First-principles data

Calculations on Cu<sub>8</sub>O<sub>2</sub>SeS in F-43m, no. 216 with PBEsol (remark: doubtful: the cell and its end members may not have kept one structure) yield a ΔE<sub>mix</sub> vs. P-43m Cu<sub>4</sub>OS and P-43m Cu<sub>4</sub>OSe of 8.563 meV/atom.
Calculations on a (001)-oriented rock-salt zirconium mononitride surface in Fm-3m, no. 225 (slab thickness = 11.4 Å) with PBEsol yield an electronic density of states near the Fermi level (within about 0.2 eV) of 0.340 states/eV per atom.
Calculations on a chlorine dopant on a carbon site (Cl<sub>C</sub>) (next to 5 Ti and 1 Zr) in ZrTiCN in P4mm, no. 99 (1 out of 8) with PBEsol yield a ΔE<sub>sub</sub> of 0.5 eV.
With optB88-vdW, we obtain for a nitrogen dopant on a carbon site (N<sub>C</sub>) in NbSiC<sub>2</sub> in P-4m2, no. 115 (1 out of 16) an electronic density of states near the Fermi level (within about 0.4 eV) of 0.502 states/eV per atom.
Calculations on a tin dopant on a silicon site (Sn<sub>Si</sub>) (site 4 of 4) in MoTiHf<sub>2</sub>Si<sub>4</sub> in Pm, no. 6 (1 out of 16) with PBE yield an electronic density of states near the Fermi level (within about 0.4 eV) of 0.560 states/eV per atom.
With PBEsol, we obtain for ordered Al<sub>0.75</sub>In<sub>0.25</sub>P in P-43m, no. 215 a theoretical largest energy gap near the Fermi level of 1.636 eV and a theoretical energy separation between the highest filled and lowest empty states of 1.636 eV.
Calculations on the (001) surface of Ti2NbN3 in Immm (9.2 Å film) with PBE yield a work function of 3.4 eV.
Calculations on a 2D sheet of ordered SnS<sub>0.5</sub>Se<sub>1.5</sub> in Pm, no. 6 (2 layers thick) with PBE+D2 (remark: doubtful) yield an electron affinity of 5.4 eV.
Calculations on an antimony dopant on a germanium site (Sb<sub>Ge</sub>) in Pt<sub>3</sub>GeSi in Cmcm, no. 63 (1 out of 6) with PBE yield a lattice parameter a of 3.301 Å, a b lattice parameter of 12.47 Å, a cell length c of 7.832 Å, a mean dopant–neighbour distance over the 7 closest atoms of 2.696 Å and a relative change in mean atomic volume of 1.697 %.
When TiO (phase not stated) is measured, the work function is 4.7 eV (photoemission spectroscopy). Calculations on the (10-11) surface plane of titanium(II) oxide (TiO) in P-62m, no. 189 (slab thickness = 7.1 Å) with PBEsol yield a work function of 3.5 eV.
Calculations on a (110)-oriented beta-elemental tin surface in I4<sub>1</sub>/amd, no. 141 (slab thickness = 10.5 Å) with r2SCAN yield an electronic density of states near the Fermi level (within about 0.2 eV) of 0.505 states/eV per atom.
Calculations on ordered Pd<sub>6</sub>ZrGe<sub>0.5</sub>Si<sub>1.5</sub> in P-6, no. 174 with PBEsol (remark: doubtful: it includes the strain energy of another functional's geometry) yield a ΔE<sub>mix</sub> vs. P-6 Pd<sub>4</sub>GeSi and P-6 Pd<sub>4</sub>ZrSi of -7.078 meV/atom.
With PET-MAD-S 1.6 (machine-learned potential), we obtain for a 2D sheet of Ta<sub>3</sub>Br<sub>8</sub> in P-3m1, no. 164 (1L nanosheet) (remark: doubtful: it includes the strain energy of another functional's geometry) a formation energy per atom of -1.1 eV atom⁻¹.
With SevenNet-l3i5+D3(BJ) (machine-learned potential), we obtain for a gallium dopant on a beryllium site (Ga<sub>Be</sub>) in Be<sub>4</sub>TeO<sub>7</sub> in F-43m, no. 216 (1 out of 16) a ΔE<sub>sub</sub> of 2.0 eV.
Calculations on a 2D sheet of Sc<sub>2</sub>Ge<sub>2</sub>Se<sub>5</sub> in P-3m1, no. 164 (1L nanosheet) with rev-vdW-DF2 yield a mean nearest-neighbor separation of 2.717 Å, a vertical height h between the lowest and highest atoms of 12.81 Å and a lattice parameter a of 3.913 Å.
With revPBE, we obtain for the (110) surface plane of molybdenum tetraboride (MoB<sub>4</sub>) in Immm, no. 71 (slab thickness = 10.1 Å) a work function of 4.9 eV.
Calculations on the (11-20) surface plane of zinc tin antimonide (ZnSnSb<sub>2</sub>) in R3m, no. 160 (slab thickness = 6.7 Å) with LDA yield a work function of 4.9 eV.
With HSE06@PBE, we obtain for a 2D sheet of PtSnS<sub>2</sub>Se<sub>2</sub> in P2/m, no. 10 (1L nanosheet) a theoretical energy gap of 2.0 eV.
With r2SCAN, we obtain for a neutral vacant nitrogen site (Va<sub>N</sub>) (next to 3 Ti and 3 Zr) in Ti<sub>2</sub>ZrN<sub>3</sub> in P-3m1, no. 164 (calculated in a cell of 24 atoms) a mean radial displacement of the defect's first coordination shell (positive outward) of 0.042 Å and a maximum host-atom displacement of 0.072 Å.
Calculations on GaAlCdTe<sub>4</sub> in I-4, no. 82 with PBEsol yield a V/N of 31 Å^3/atom.
Calculations on In<sub>3</sub>BN<sub>4</sub> in P-43m, no. 215 with PBE (remark: doubtful: it includes the strain energy of another functional's geometry) yield a ΔE<sub>mix</sub> vs. F-43m BN and F-43m InN of 313.4 meV/atom.
With LDA, we obtain for a 2D sheet of ordered InSe<sub>0.75</sub>S<sub>0.25</sub> in Cm, no. 8 (1L nanosheet) a reciprocal of the direction-averaged inverse hole effective mass of 3.304 m0.
Calculations on AuCsO in Cmcm, no. 63 with r2SCAN yield a theoretical lowest direct bandgap of 1.947 eV.
Calculations on a zirconium dopant on a chromium site (Zr<sub>Cr</sub>) in cubic chromium mononitride (1 out of 16) with PBEsol (remark: not the ground state) yield a lattice parameter a of 4.103 Å, a mean dopant–neighbour distance over the 6 closest atoms of 2.148 Å and a relative change in mean atomic volume of 3.143 %.